Simulation summary

Compound; Symmetry; System; Functional; Remark; Result
CuI2O6; P2_1, monoclinic; -; hybrid DFT (HSE06); -; "calculated gap between filled and empty levels 3.517 eV; largest spin moment on one atom 0.767 μB"
In4Al3As6Sb; Cm, monoclinic; -; PBEsol+D3; -; calculated gap between filled and empty levels 0.150 eV
Mg2GeSiN4; Pmn2_1, orthorhombic; Bi substituting for Si, on 1 of 4 sublattice sites; CAM-B3LYP; -; "calculated gap between filled and empty levels 3.815 eV; net spin moment of the cell 1 μB; largest spin moment on one atom 0.266 μB"
TiSi3O8; P2/m; N substituting for O (site 4 of 4), 12.5% N; DFT (LDA); -; calculated gap between filled and empty levels 0.000 eV
In7GaSb8; Pmm2, orthorhombic; -; r2SCAN+D4; -; calculated gap between filled and empty levels 0.041 eV
In2PAs; Pmm2, orthorhombic; neutral missing P atom (site 2 of 3), 32-atom supercell; DFT (r2SCAN); doubtful: the moment doesn't fit the electron count, so bands are partly filled on this k-mesh; calculated gap between filled and empty levels 0.000 eV
In6N2P3As; P3m1; -; DFT (LDA); -; calculated gap between filled and empty levels 0.000 eV
BiSb11Te12; P-3m1; middle pair; HSE06+D3(BJ); doubtful: the k-points may have missed a band edge, or a crossing of bands; calculated gap between filled and empty levels 0.041 eV
SnGe7Te8; Pm, monoclinic; neutral Te on the Ge site (site 1 of 5), 32-atom supercell; DFT (PBEsol); -; calculated gap between filled and empty levels 0.000 eV
Ru3Te8; R-3; -; DFT (r2SCAN); -; calculated gap between filled and empty levels 0.000 eV
Hg5SSeTe3; Cm, monoclinic; Bi substituting for Te (site 3 of 3), on 1 of 9 sublattice sites; B3LYP; doubtful: the step to a band edge, which was taken from another method's bands, may not hold here; calculated gap between filled and empty levels 0.000 eV
YSb7; Pm; far pair; DFT (PBEsol); -; calculated gap between filled and empty levels 0.000 eV
Cu2InGaTe4; I-42m, tetragonal; Ge substituting for Ga, on 1 of 4 sublattice sites; DFT (PBEsol); -; calculated gap between filled and empty levels 0.000 eV
In7GaP5As3; P3m1; neutral P vacancy (site 3 of 5), 48-atom cell; DFT (LDA); -; calculated gap between filled and empty levels 0.000 eV
AgCuF6; P312, trigonal; neutral O at an interstitial site, 24-atom supercell; DFT (PBEsol); -; calculated gap between filled and empty levels 0.000 eV
Ga5Al3TeSe7; P3m1, trigonal; Sb substituting for Se (site 4 of 7), Sb doping level: 14.3%; r2SCAN+D3(BJ)-ATM; -; calculated gap between filled and empty levels 0.000 eV
SrTi2Nb2O6; Cmmm, orthorhombic; Cl substituting for O (3-fold site), on 1 of 18 sublattice sites; hybrid DFT (HSE06); -; calculated gap between filled and empty levels 0.000 eV
InGaAlSb3; Cm; Se substituting for Sb (next to 1 Al, 1 Ga and 2 In), 1 in 18; DFT (PBEsol); -; calculated gap between filled and empty levels 0.000 eV
Li2Cd2PSb; R3m, rhombohedral; neutral Cd self-interstitial, 24-atom supercell; PBEsol+D3; -; calculated gap between filled and empty levels 0.000 eV
AgVF6; C2/m, monoclinic; neutral H at an interstitial site, 32-atom supercell; hybrid DFT (HSE06); -; "calculated gap between filled and empty levels 1.164 eV; net spin moment of the cell 1 μB; largest spin moment on one atom 0.930 μB"
In3GaSe4; R3m, rhombohedral; -; vdW-DF3-opt1; -; calculated gap between filled and empty levels 0.139 eV
Ta4Nb3N7; P-6m2, hexagonal; O substituting for N (site 3 of 4), O doping level: 3.57%; N12; -; calculated gap between filled and empty levels 0.000 eV
SrCaSi; P31m, trigonal; neutral N at an interstitial site, 27-atom supercell; hybrid DFT (HSE06); doubtful; calculated gap between filled and empty levels 0.163 eV
TaNO; C2/m; Ir substituting for Ta (next to 3 N and 3 O), 1 in 12; r2SCAN+rVV10; -; calculated gap between filled and empty levels 0.702 eV
NiWO4; P2/c, monoclinic; Ti substituting for W, on 1 of 4 sublattice sites; hybrid DFT (HSE06); not the ground state; "calculated gap between filled and empty levels 1.460 eV; net spin moment of the cell 6 μB; largest spin moment on one atom 1.736 μB"
K2Te5; C2/m, monoclinic; neutral Cu at an interstitial site, 28-atom supercell; DFT (LDA); -; calculated gap between filled and empty levels 0.000 eV
VCl3; P-31m, trigonal; neutral Cu at an interstitial site, 24-atom supercell; B3LYP; -; "calculated gap between filled and empty levels 0.527 eV; net spin moment of the cell 13 μB; largest spin moment on one atom 1.958 μB"
Mg3Zn5S5Te3; P3m1, trigonal; Sb substituting for S (site 5 of 5), on 1 of 15 sublattice sites; RS-DDH; -; "calculated gap between filled and empty levels 0.000 eV; net spin moment of the cell 0.999 μB; largest spin moment on one atom 0.228 μB"
MgC2; P4_2/mnm, tetragonal; Au substituting for Mg, Au doping level: 12.5%; DFT (LDA); -; calculated gap between filled and empty levels 0.000 eV
BC8 Si; -; Bi on a lattice site, Bi doping level: 1.56%; DFT (PBEsol); -; calculated gap between filled and empty levels 0.000 eV
Hf3Au2Al; Fd-3m, cubic; Cd substituting for Au, on 1 of 8 sublattice sites; DFT (r2SCAN); -; calculated gap between filled and empty levels 0.000 eV
InAs; -; Nb substituting for In, Nb doping level: 6.25%; hybrid DFT (HSE06); -; "calculated gap between filled and empty levels 0.361 eV; net spin moment of the cell 2 μB; largest spin moment on one atom 1.358 μB"